Calculated properties

* Sn₂BaO₅ [C2/m]: r2SCAN formation energy -2.1 eV/atom
* Ni2Au [P-3]: r2SCAN formation energy 0.0 eV/atom
* Sr₅GeAs₂ [Pnma]: HSE06 formation energy -1.0 eV/atom
* SrCoN [P42/mmc]: r2SCAN formation energy -0.6 eV/atom
* Al₃ZnFe₂ [I4₁22]: r2SCAN formation energy -0.1 eV/atom
* Mo₅N₄ [P2₁/c], NSP calculation: r2SCAN formation energy -0.5 eV/atom
* antifluorite Be₂C: r²SCAN+rVV10 formation energy -0.3 eV/atom; vs experiment: formation enthalpy = -0.4049 eV/atom (298 K)
* Cr2WSe5 [C2/m]: r²SCAN+rVV10 formation energy -0.6 eV/atom
* GaSe [Pmn2₁]: vdW-DF-cx formation energy -0.5 eV/atom; vs experiment: GaSe (phase not stated): formation enthalpy = -145 kJ/mol (single crystal, 298.15 K, combustion and synthesis calorimetry)
* FeTi₅Sb₂ [I4/mcm]: r2SCAN formation energy -0.4 eV/atom
* NbGaCoS₄ [Pm]: r²SCAN+rVV10 formation energy -0.9 eV/atom
* Co₅La₆GeC₅ [Pmmm]: r2SCAN formation energy -0.3 eV/atom
* Cr₃NaO₈ [C2/m]: r²SCAN+U formation energy -1.9 eV/atom
* Ni₂NbZr₃ [Fd-3m]: r2SCAN formation energy -0.2 eV/atom
* YAs [F-43m]: HSE06 formation energy -1.2 eV/atom; vs experiment: YAs (NaCl structure, Fm-3m): formation enthalpy = -1.68 eV/atom
* Al₃SrB [Pmmm]: r2SCAN formation energy -0.3 eV/atom
* OsYO₄ [P-1]: HSE06 formation energy -2.2 eV/atom
* Pt₂Ir₃P₂ [P4/nmm]: r²SCAN+rVV10 formation energy -0.4 eV/atom
* Au₄YP₂F [Pmmn]: r²SCAN+rVV10 formation energy -0.9 eV/atom
* RbSnAs [P63mc]: r2SCAN formation energy -0.5 eV/atom
* MoSn₃O₆ [Pc]: r²SCAN+rVV10 formation energy -1.3 eV/atom
* WZr₂Se₇ [P1]: r²SCAN+rVV10 formation energy -1.1 eV/atom
* Cm6NiAs2 [P-62m]: r2SCAN formation energy -0.7 eV/atom
* ScIn3Se6 [P3m1]: r²SCAN+rVV10 formation energy -1.0 eV/atom
* V₂TiHg₆S₆ [R-3]: r2SCAN formation energy -0.7 eV/atom
* TiAuP [P21/m]: r²SCAN+rVV10 formation energy -0.8 eV/atom
* GeV₂S₄ [P-3m1]: r2SCAN formation energy -0.9 eV/atom
* 2H-NbSe₂: r²SCAN+rVV10 formation energy -1.0 eV/atom
* CuSrO [P4/nmm]: r2SCAN formation energy -1.8 eV/atom
* Bi₁₀PdCoLa₁₀ [P-4]: r2SCAN formation energy -1.2 eV/atom
* Bi3NbO5 [P-1]: r²SCAN+rVV10 formation energy -1.8 eV/atom
* CaBaGe [Pnma]: r2SCAN formation energy -0.7 eV/atom